{"formula": "YCuO2", "sg": "C2/m", "xc": "r²SCAN+D3(BJ)-ATM", "computed bandgap [eV]": 2.91, "experiment": "YCuO2 (phase not stated): optical gap 3.5 eV"}
{"formula": "CaMg3Bi2N6", "sg": "P1", "xc": "HSE06", "computed bandgap [eV]": 1.64}
{"formula": "Ba3Sr5Pb16", "sg": "Pm", "case": "on the lattice of Ba3Sr5Sn16", "xc": "HSE06", "computed bandgap [eV]": 0.00}
{"formula": "Al2PN", "sg": "P4/mmm", "xc": "HSE06", "computed bandgap [eV]": 0.00}
{"formula": "La3InCu4O8", "sg": "R-3m", "xc": "HSE06", "computed bandgap [eV]": 3.02}
{"formula": "ScRbO2", "sg": "P6_3/mmc", "xc": "HSE06", "computed bandgap [eV]": 2.32}
{"formula": "Au2AsPO8", "sg": "C2", "xc": "r²SCAN", "computed bandgap [eV]": 2.30}
{"formula": "K2AlGaS4", "sg": "C2", "xc": "GGA-PBEsol", "computed bandgap [eV]": 3.20}
{"formula": "Ag2TiF6", "sg": "P-31m", "xc": "AM05", "computed bandgap [eV]": 2.55}
{"formula": "K2NaH2F", "sg": "Cm", "xc": "DD-RSH-CAM", "computed bandgap [eV]": 6.53}
{"formula": "Y2LaCu", "sg": "P4mm", "xc": "HSE06", "computed bandgap [eV]": 0.00}
{"formula": "AgBSe2", "sg": "I-42d", "xc": "HISS", "computed bandgap [eV]": 2.96}